Simulation summary

defect chalcopyrite Ga2HgSe4 (I-4), uniaxially strained by -1.5% along [001]
functional: DFT-PBEsol
volume: 25.3 Å³ per atom

SnHgSTe (P4/mmm), pressurized to 4 GPa
functional: PET-OMat-S (machine-learned potential)
volume: 25.6 Å³ per atom

Ge2Sc2S2Te3 (Cm), pressurized to 1.5 GPa
functional: DFT-PBE
remark: doubtful
directional harmonic mean hole mass ⟨1/mh*⟩⁻¹: 0.376 m0

Y2Tl2S3O (Pm), (001) in-plane biaxial strain of +2%
functional: r²SCAN+rVV10
directional harmonic mean hole mass ⟨1/mh*⟩⁻¹: 0.441 m0

Sc2Lu2Si3 (P-6m2)
functional: DFT-PBEsol
E_form: -0.34 eV/atom

TiSiO4 (F-43m), pressurized to 5 GPa
functional: B3LYP
calculated lowest direct band-gap energy E_dir: 6.505 eV

AlLiZn (P4mm)
functional: DFT-PBE
N(E) within ~0.2 eV of EF: 0.366 states/eV per atom
mean carrier speed at the Fermi energy: 9.033 10⁵ m/s

LuTaO4 (P-4m2)
functional: DFT-PBE
a: 3.564 Å
unit-cell edge length c: 5.327 Å
calculated density: 10.30 g/cc
mean distance to the closest neighbouring atom: 2.077 Å
expt.: LuTaO4 (phase not stated): density = 9.75 g/cm³

Cr2YLaO6 (R3), uniaxially strained by +2% along [0001]
functional: r²SCAN+rVV10
largest local magnetic moment (spin contribution): 2.762 μB

BiTeCl (P6_3mc), (0001) in-plane biaxial strain of +1.5%
functional: PBE+D3(BJ)
lowest zone-centre optic mode frequency (negative when imaginary): 20.03 cm^-1

rocksalt TiC
functional: DFT (r2SCAN)
N(E) within ~0.4 eV of EF: 0.138 states/eV per atom

PbGaO2 (P6_3/mmc)
functional: DFT-PBE
calculated band-gap energy: 0.00 eV